According to HSE06 hybrid DFT, ScCd2 (P6/mmm, No. 191) has an elastic-constant Debye temperature TD of 278.3 K.
According to HSE12s, Rh4GaAlSn2 (Pmmm, No. 47) has an elastic-constant Debye temperature TD of 344.3 K.
At the PET-MAD-S 1.6 (machine-learned potential) level, PtAg5 (P-6m2, No. 187) shows an elastic-constant Debye temperature TD of 225.4 K.
At the vdW-DF-C09 level, NaLuPo2 (R-3m, No. 166) shows an elastic-constant Debye temperature TD of 166.0 K.